DFT results

1. [In(C2O4)(OH)(H2O)3] species in an aqueous medium, octahedral, singlet, ligand bound by 2 carboxyl O; ligand, in any protonation state: oxalate: B3LYP-D4/C-PCM with 12 explicit outer waters (remark: a structure keeps a stray imaginary mode) mean bond length from In to the ligand's carboxyl O 2.193 Å, mean bond length from In to hydroxide 2.092 Å, mean bond length from In to water 2.230 Å, number of hydrogen bonds donated to the outer waters 6, number of hydrogen bonds accepted from the outer waters 4